Calculated properties

Q: What does RPBE//rev-vdW-DF2 give for the elementary step *CH3CH2I → *CH3CHI + *H on Rh(111) in the presence of 1.9 adsorbed MeCp per nm² (1.57 nm² cell) (remark: not checked against measurements; an adsorbed state may be short-lived)?
A: The reaction energy relative to isolated adsorbed species, without coadsorbate interactions is 1.00 eV.

Q: What does DFT (r2SCAN) give for interstitial O in a stack of amorphous HfO2 and amorphous SiO2 between TiN(001) electrodes with 1.7 more O per nm² (10.9 Å from the electrode's outer plane at interface 2 (with the amorphous SiO2) and 0.1 Å from the boundary between the oxides, in the amorphous HfO2, 8.6×10¹³ per cm²) (remark: one site in one model; the defect moves or rebonds away from this site; includes a wider rearrangement of the stack; a lone defect's would differ; only one void was searched; not checked against measurements)?
A: The E^f at EF of the metal electrode, vs. O2 molecules is -4.11 eV.